Computed values

Formula & Space group & System & Functional & Result \\
\hline
ScAgTe$_2$ & P$\bar{3}$m1 & - & PET-MAD-S 1.6+D3(BJ) (machine-learned potential) & volume per atom 26 Å³/atom \\
In$_2$GaAl$_2$As$_5$ & C2 & (100) surface, 13.9 Å slab & DFT-r2SCAN & E$_{vac}$ − E$_{CBM}$ 3.6 eV \\
La$_4$GeAsS$_2$ & P2/m & $\mathrm{As_{S}}^{0}$ (site 1 of 2), 32-atom simulation cell, with respect to the elemental phases & DFT-PBEsol & formation enthalpy 1.6 eV \\
In$_3$AsS$_3$ & Cm & (010) surface, 4.0 Å slab & r²SCAN+rVV10 & E$_{vac}$ − E$_{CBM}$ 4.2 eV \\